According to PBEsol on rescaled r2SCAN geometries, an unsupported (111) film with a thickness of 0.43 nm, made of IrAl (Pm-3m) (5 atomic layers, Al-terminated on both sides, T = 300 K, transport along [10-1]) (remark: not checked against measurements) has a ballistic conductance per unit width of 4.27 G₀/nm, a ballistic conductance normalised to cross-sectional area of 0.766 ×10¹⁵ S/m², a ballistic conductance per unit area relative to bulk of 2.39 and an electrical conductivity normalized to the bulk value for the same constant relaxation time of 1.46.

According to RPBE on rescaled r2SCAN geometries, a free-standing 0.69 nm thick (111) film of Al (Fm-3m) (3 atomic layers, with 7.3 H atoms/nm² adsorbed in an ordered layer on the top face, 300 K, current along [10-1]) (remark: not checked against measurements) has a width-normalized ballistic conductance at ΔEF = -0.2 eV of 7.37 G₀/nm, a width-normalized ballistic conductance at ΔEF = -0.1 eV of 8.07 G₀/nm, a width-normalized ballistic conductance at ΔEF = +0.1 eV of 7.50 G₀/nm and a width-normalized ballistic conductance at ΔEF = +0.2 eV of 8.13 G₀/nm.

According to RPBE on rescaled r2SCAN geometries, an unsupported (0001) film with a thickness of 1.75 nm, made of MoP (molybdenum phosphide) (P-6m2) (11 atomic layers, P-terminated on both sides, T = 300 K, transport along [1-100]) (remark: not checked against measurements) has a ballistic conductance per unit width of 11.8 G₀/nm, a ballistic conductance normalised to cross-sectional area of 0.519 ×10¹⁵ S/m², a ballistic conductance per unit area relative to bulk of 0.870 and an electrical conductivity normalized to the bulk value for the same constant relaxation time of 0.543.

According to DFT-r2SCAN, an unsupported (110) film with a thickness of 0.46 nm, made of TiSi2 (titanium disilicide) (Cmcm) (8 atomic planes, both surfaces truncated at the Si plane 0.40 Å above the next Si plane, current in the [1-10] direction at 300 K) (remark: not checked against measurements) has a width-normalized ballistic conductance at ΔEF = -0.2 eV of 2.15 G₀/nm, a width-normalized ballistic conductance at ΔEF = -0.1 eV of 3.19 G₀/nm, a width-normalized ballistic conductance at ΔEF = +0.1 eV of 4.09 G₀/nm and a width-normalized ballistic conductance at ΔEF = +0.2 eV of 3.33 G₀/nm.

According to DFT-r2SCAN, an unsupported (111) film with a thickness of 2.37 nm, made of Ag (silver) (Fm-3m) (10 ML, T = 300 K, I ∥ [10-1]) (remark: not checked against measurements) has a width-normalized ballistic conductance at ΔEF = -0.2 eV of 26.8 G₀/nm, a width-normalized ballistic conductance at ΔEF = -0.1 eV of 27.2 G₀/nm, a width-normalized ballistic conductance at ΔEF = +0.1 eV of 27.7 G₀/nm and a width-normalized ballistic conductance at ΔEF = +0.2 eV of 28.1 G₀/nm.

At the PBEsol on rescaled r2SCAN geometries level, a free-standing 0.7 nm thick (10-10) film of Ru (P63/mmc) (6 atomic layers, both faces Ru-terminated and cut 0.78 Å above the next layer, with 8.7 Cl atoms/nm² adsorbed in an ordered layer on the top face, 300 K, current along [0001]) (remark: not checked against measurements; functionals differ widely on its moments; the adsorbed atoms are so close that they probably repel and overlap) shows a ballistic conductance per unit width of 8.72 G₀/nm, a ballistic conductance normalised to cross-sectional area of 0.966 ×10¹⁵ S/m², a ballistic conductance per unit area relative to bulk of 0.570, an electrical conductivity normalized to the bulk value for the same constant relaxation time of 0.259 and a ballistic conductance relative to the clean film along the same crystal direction of 0.670.

According to DFT-r2SCAN, an unsupported (111) film with a thickness of 0.93 nm, made of NiSi2 (nickel disilicide) (Fm-3m) ([10-1] transport at 300 K, 9 atomic layers, two Si-terminated surfaces with an as-cut outer Si–Ni interlayer distance of 0.78 Å) (remark: not checked against measurements) has a width-normalized ballistic conductance at ΔEF = -0.2 eV of 5.17 G₀/nm, a width-normalized ballistic conductance at ΔEF = -0.1 eV of 5.44 G₀/nm, a width-normalized ballistic conductance at ΔEF = +0.1 eV of 8.07 G₀/nm and a width-normalized ballistic conductance at ΔEF = +0.2 eV of 9.10 G₀/nm.

At the PBEsol on rescaled r2SCAN geometries level, a free-standing 1.75 nm thick (100) film of CoSi (P213) (32 atomic layers, both faces Co/Si-terminated and cut 0.87 Å above the next Co/Si layer, 300 K, current along the more conductive in-plane <100> axis) (remark: not checked against measurements; functionals differ widely on its moments) shows a ballistic conductance per unit width of 5.69 G₀/nm, a ballistic conductance normalised to cross-sectional area of 0.251 ×10¹⁵ S/m², a ballistic conductance per unit area relative to bulk of 3.32 and an electrical conductivity normalized to the bulk value for the same constant relaxation time of 2.84.

At the RPBE on rescaled r2SCAN geometries level, an unsupported (110) film with a thickness of 2.95 nm, made of RuAl (ruthenium aluminide) (Pm-3m) (14 ML, T = 300 K, I ∥ [001]) (remark: not checked against measurements; functionals differ widely on its moments) shows a width-normalized ballistic conductance at ΔEF = -0.2 eV of 47.0 G₀/nm, a width-normalized ballistic conductance at ΔEF = -0.1 eV of 46.5 G₀/nm, a width-normalized ballistic conductance at ΔEF = +0.1 eV of 42.4 G₀/nm and a width-normalized ballistic conductance at ΔEF = +0.2 eV of 36.2 G₀/nm.

At the RPBE on rescaled PBEsol geometries level, an unsupported (110) film with a thickness of 1.4 nm, made of CoAl (cobalt aluminide) (Pm-3m) (7 ML, T = 300 K, I ∥ [001]) (remark: not checked against measurements) shows a width-normalized ballistic conductance at ΔEF = -0.2 eV of 12.5 G₀/nm, a width-normalized ballistic conductance at ΔEF = -0.1 eV of 12.2 G₀/nm, a width-normalized ballistic conductance at ΔEF = +0.1 eV of 10.9 G₀/nm and a width-normalized ballistic conductance at ΔEF = +0.2 eV of 11.1 G₀/nm.

According to DFT-r2SCAN, an unsupported (100) film with a thickness of 0.77 nm, made of NiSi (nickel monosilicide) (Pnma) (conduction along [010] at 300 K, slab of 12 atomic layers cleaved to leave Si 0.87 Å above the underlying Ni plane on each face, ordered array of 5.4 F adatoms per nm² on the upper face) (remark: not checked against measurements) has a width-normalized ballistic conductance at ΔEF = -0.2 eV of 6.96 G₀/nm, a width-normalized ballistic conductance at ΔEF = -0.1 eV of 6.34 G₀/nm, a width-normalized ballistic conductance at ΔEF = +0.1 eV of 5.36 G₀/nm and a width-normalized ballistic conductance at ΔEF = +0.2 eV of 4.90 G₀/nm.

According to DFT-r2SCAN, a free-standing 1.16 nm thick (100) film of Ir (Fm-3m) (6 atomic layers, with 6.7 F atoms/nm² adsorbed in an ordered layer on the top face, 300 K, current along [011]) (remark: not checked against measurements) has a ballistic conductance per unit width of 17.5 G₀/nm, a ballistic conductance normalised to cross-sectional area of 1.17 ×10¹⁵ S/m², a ballistic conductance per unit area relative to bulk of 0.586, an electrical conductivity normalized to the bulk value for the same constant relaxation time of 0.408 and a ballistic conductance relative to the clean film along the same crystal direction of 0.693.

According to PBEsol on rescaled r2SCAN geometries, an unsupported (111) film with a thickness of 1.77 nm, made of RuSi (ruthenium monosilicide) (Pm-3m) (21 atomic layers, Si-terminated on both sides, T = 300 K, transport along [10-1]) (remark: not checked against measurements) has a ballistic conductance per unit width of 9.96 G₀/nm, a ballistic conductance normalised to cross-sectional area of 0.438 ×10¹⁵ S/m², a ballistic conductance per unit area relative to bulk of 0.969 and an electrical conductivity normalized to the bulk value for the same constant relaxation time of 0.747.

At the RPBE on rescaled r2SCAN geometries level, an unsupported (101) film with a thickness of 0.37 nm, made of Mo2N (dimolybdenum nitride) (I41/amd) (6 atomic layers, Mo termination top and bottom, bulk-truncated d12 = 0.94 Å to the mixed Mo/N layer, 300 K, I ∥ [010]) (remark: not checked against measurements) shows a width-normalized ballistic conductance at ΔEF = -0.2 eV of 3.61 G₀/nm, a width-normalized ballistic conductance at ΔEF = -0.1 eV of 3.48 G₀/nm, a width-normalized ballistic conductance at ΔEF = +0.1 eV of 2.78 G₀/nm and a width-normalized ballistic conductance at ΔEF = +0.2 eV of 2.37 G₀/nm.

According to DFT-r2SCAN, an unsupported (111) film with a thickness of 0.84 nm, made of PtAl (P213) (Pt-terminated upper face with the next Al layer 0.87 Å below the cut, dissimilar lower face, 12 atomic layers, I ∥ [10-1] at 300 K) (remark: not checked against measurements) has a width-normalized ballistic conductance at ΔEF = -0.2 eV of 3.79 G₀/nm, a width-normalized ballistic conductance at ΔEF = -0.1 eV of 3.75 G₀/nm, a width-normalized ballistic conductance at ΔEF = +0.1 eV of 2.13 G₀/nm and a width-normalized ballistic conductance at ΔEF = +0.2 eV of 1.93 G₀/nm.

According to RPBE on rescaled r2SCAN geometries, an unsupported (111) film with a thickness of 0.61 nm, made of CoSi2 (cobalt disilicide) (Fm-3m) (conduction along [1-21] at 300 K, slab of 6 atomic layers cleaved to leave Si 0.77 Å above the underlying Co plane on each face, ordered array of 8.2 H adatoms per nm² on the upper face) (remark: not checked against measurements) has a ballistic conductance per unit width of 4.10 G₀/nm, a ballistic conductance normalised to cross-sectional area of 0.511 ×10¹⁵ S/m², a ballistic conductance per unit area relative to bulk of 0.641, an electrical conductivity normalized to the bulk value for the same constant relaxation time of 0.675 and a ballistic conductance relative to the clean film along the same crystal direction of 0.508.

At the PBEsol + non-self-consistent spin-orbit coupling on rescaled r2SCAN geometries level, an unsupported (111) film with a thickness of 1.15 nm, made of Nb (niobium) (Im-3m) (12 ML, T = 300 K, I ∥ [10-1]) (remark: not checked against measurements; functionals differ widely on its moments) shows a ballistic conductance per unit width of 7.91 G₀/nm, a ballistic conductance normalised to cross-sectional area of 0.539 ×10¹⁵ S/m², a ballistic conductance per unit area relative to bulk of 0.282 and an electrical conductivity normalized to the bulk value for the same constant relaxation time of 0.109.

At the DFT-r2SCAN level, an unsupported (111) film with a thickness of 1.73 nm, made of NiAl (nickel monoaluminide) (Pm-3m) (21 atomic layers, Al-terminated on both sides, T = 300 K, transport along [10-1]) (remark: not checked against measurements) shows a ballistic conductance per unit width of 15.8 G₀/nm, a ballistic conductance normalised to cross-sectional area of 0.707 ×10¹⁵ S/m², a ballistic conductance per unit area relative to bulk of 0.688 and an electrical conductivity normalized to the bulk value for the same constant relaxation time of 0.592.

At the PBEsol on rescaled r2SCAN geometries level, an unsupported (110) film with a thickness of 0.45 nm, made of Mo (molybdenum) (Im-3m) (2 ML, T = 300 K, I ∥ [001]) (remark: not checked against measurements) shows a ballistic conductance per unit width of 11.4 G₀/nm, a ballistic conductance normalised to cross-sectional area of 1.99 ×10¹⁵ S/m², a ballistic conductance per unit area relative to bulk of 1.52 and an electrical conductivity normalized to the bulk value for the same constant relaxation time of 1.19.

According to DFT-r2SCAN, an unsupported (111) film with a thickness of 0.46 nm, made of W (tungsten) (Im-3m) (5 ML, T = 300 K, I ∥ [10-1]) (remark: not checked against measurements; very sensitive to the Fermi level) has a width-normalized ballistic conductance at ΔEF = -0.2 eV of 4.29 G₀/nm, a width-normalized ballistic conductance at ΔEF = -0.1 eV of 3.44 G₀/nm, a width-normalized ballistic conductance at ΔEF = +0.1 eV of 1.48 G₀/nm and a width-normalized ballistic conductance at ΔEF = +0.2 eV of 2.10 G₀/nm.

At the PBEsol on rescaled r2SCAN geometries level, an unsupported (110) film with a thickness of 1.84 nm, made of CuAl2 (copper dialuminide) (I4/mcm) (17 atomic planes, both surfaces truncated at the Al plane 1.35 Å above the next Al plane, ordered array of 4.9 F adatoms per nm² on the upper surface, current in the [001] direction at 300 K) (remark: not checked against measurements) shows a width-normalized ballistic conductance at ΔEF = -0.2 eV of 16.0 G₀/nm, a width-normalized ballistic conductance at ΔEF = -0.1 eV of 15.7 G₀/nm, a width-normalized ballistic conductance at ΔEF = +0.1 eV of 16.1 G₀/nm and a width-normalized ballistic conductance at ΔEF = +0.2 eV of 15.5 G₀/nm.

According to DFT-r2SCAN, an unsupported (0001) film with a thickness of 0.43 nm, made of WC (tungsten carbide) (P-6m2) (3 atomic layers, W-terminated on both sides, T = 300 K, transport along [1-100]) (remark: not checked against measurements) has a ballistic conductance per unit width of 2.62 G₀/nm, a ballistic conductance normalised to cross-sectional area of 0.477 ×10¹⁵ S/m², a ballistic conductance per unit area relative to bulk of 1.81 and an electrical conductivity normalized to the bulk value for the same constant relaxation time of 2.10.

According to PBEsol on rescaled r2SCAN geometries, an unsupported (110) film with a thickness of 0.67 nm, made of Rh (rhodium metal) (Fm-3m) (5 ML, T = 300 K, I ∥ [1-10]) (remark: not checked against measurements; functionals differ widely on its moments) has a ballistic conductance per unit width of 16.0 G₀/nm, a ballistic conductance normalised to cross-sectional area of 1.86 ×10¹⁵ S/m², a ballistic conductance per unit area relative to bulk of 0.800 and an electrical conductivity normalized to the bulk value for the same constant relaxation time of 0.572.

According to PBEsol + non-self-consistent spin-orbit coupling on rescaled r2SCAN geometries, a free-standing 0.42 nm thick (101) film of IrSi (Pnma) (6 atomic layers, both faces Ir-terminated and cut 0.21 Å above the next Si layer, 300 K, current along [10-1]) (remark: not checked against measurements; partly reconstructed from the ideal cut) has a width-normalized ballistic conductance at ΔEF = -0.2 eV of 1.93 G₀/nm, a width-normalized ballistic conductance at ΔEF = -0.1 eV of 2.01 G₀/nm, a width-normalized ballistic conductance at ΔEF = +0.1 eV of 1.34 G₀/nm and a width-normalized ballistic conductance at ΔEF = +0.2 eV of 1.14 G₀/nm.

According to PBEsol on rescaled r2SCAN geometries, an unsupported (111) film with a thickness of 0.95 nm, made of Au (gold) (Fm-3m) (4 ML, T = 300 K, I ∥ [1-21]) (remark: not checked against measurements) has a width-normalized ballistic conductance at ΔEF = -0.2 eV of 10.5 G₀/nm, a width-normalized ballistic conductance at ΔEF = -0.1 eV of 10.6 G₀/nm, a width-normalized ballistic conductance at ΔEF = +0.1 eV of 10.8 G₀/nm and a width-normalized ballistic conductance at ΔEF = +0.2 eV of 10.9 G₀/nm.

At the PBEsol on rescaled r2SCAN geometries level, an unsupported (111) film with a thickness of 1.89 nm, made of Al3Sc (scandium trialuminide) (Pm-3m) (slab of 8 atomic layers, ordered H adlayer (3.5 atoms/nm²) on the top surface, 300 K, transport along [10-1]) (remark: not checked against measurements) shows a ballistic conductance per unit width of 8.09 G₀/nm, a ballistic conductance normalised to cross-sectional area of 0.333 ×10¹⁵ S/m², a ballistic conductance per unit area relative to bulk of 0.578, an electrical conductivity normalized to the bulk value for the same constant relaxation time of 0.334 and a ballistic conductance relative to the clean film along the same crystal direction of 0.882.

At the PBEsol + non-self-consistent spin-orbit coupling on rescaled r2SCAN geometries level, an unsupported (10-10) film with a thickness of 0.37 nm, made of NbSi2 (niobium disilicide) (P6222) (5 atomic planes, both surfaces truncated at the Si plane 0.66 Å above the next Si plane, current in the [1-210] direction at 300 K) (remark: not checked against measurements) shows a width-normalized ballistic conductance at ΔEF = -0.2 eV of 3.02 G₀/nm, a width-normalized ballistic conductance at ΔEF = -0.1 eV of 2.98 G₀/nm, a width-normalized ballistic conductance at ΔEF = +0.1 eV of 3.36 G₀/nm and a width-normalized ballistic conductance at ΔEF = +0.2 eV of 3.10 G₀/nm.

According to RPBE on rescaled PBEsol geometries, an unsupported (111) film with a thickness of 2.94 nm, made of Pt (platinum) (Fm-3m) (13 ML, T = 300 K, I ∥ [1-21]) (remark: not checked against measurements) has a width-normalized ballistic conductance at ΔEF = -0.2 eV of 66.7 G₀/nm, a width-normalized ballistic conductance at ΔEF = -0.1 eV of 69.8 G₀/nm, a width-normalized ballistic conductance at ΔEF = +0.1 eV of 54.8 G₀/nm and a width-normalized ballistic conductance at ΔEF = +0.2 eV of 45.0 G₀/nm.

According to PBEsol on rescaled r2SCAN geometries, an unsupported (100) film with a thickness of 0.64 nm, made of TiN (titanium nitride) (Fm-3m) (slab of 3 atomic layers, ordered Cl adlayer (5.6 atoms/nm²) on the top surface, 300 K, transport along [001]) (remark: not checked against measurements) has a width-normalized ballistic conductance at ΔEF = -0.2 eV of 6.81 G₀/nm, a width-normalized ballistic conductance at ΔEF = -0.1 eV of 6.79 G₀/nm, a width-normalized ballistic conductance at ΔEF = +0.1 eV of 6.92 G₀/nm and a width-normalized ballistic conductance at ΔEF = +0.2 eV of 7.59 G₀/nm.

According to RPBE on rescaled r2SCAN geometries, an unsupported (001) film with a thickness of 0.59 nm, made of NbAs (niobium arsenide) (I41md) (asymmetric slab of 4 atomic layers, Nb-terminated top surface, 300 K, transport along the higher-conductivity in-plane <100> direction) (remark: not checked against measurements) has a width-normalized ballistic conductance at ΔEF = -0.2 eV of 5.01 G₀/nm, a width-normalized ballistic conductance at ΔEF = -0.1 eV of 3.93 G₀/nm, a width-normalized ballistic conductance at ΔEF = +0.1 eV of 3.53 G₀/nm and a width-normalized ballistic conductance at ΔEF = +0.2 eV of 3.84 G₀/nm.

At the RPBE on rescaled r2SCAN geometries level, an unsupported (010) film with a thickness of 0.9 nm, made of PtSi (platinum silicide) (Pnma) (5 ML, T = 300 K, I ∥ [001]) (remark: not checked against measurements) shows a width-normalized ballistic conductance at ΔEF = -0.2 eV of 3.71 G₀/nm, a width-normalized ballistic conductance at ΔEF = -0.1 eV of 3.25 G₀/nm, a width-normalized ballistic conductance at ΔEF = +0.1 eV of 2.99 G₀/nm and a width-normalized ballistic conductance at ΔEF = +0.2 eV of 3.79 G₀/nm.

According to PBEsol on rescaled r2SCAN geometries, an unsupported (0001) film with a thickness of 1.01 nm, made of TaN (tantalum nitride) (P-6m2) (7 atomic layers, Ta-terminated on both sides, T = 300 K, transport along [1-100]) (remark: not checked against measurements; functionals differ widely on its moments) has a ballistic conductance per unit width of 8.61 G₀/nm, a ballistic conductance normalised to cross-sectional area of 0.664 ×10¹⁵ S/m², a ballistic conductance per unit area relative to bulk of 14.3 and an electrical conductivity normalized to the bulk value for the same constant relaxation time of 13.3.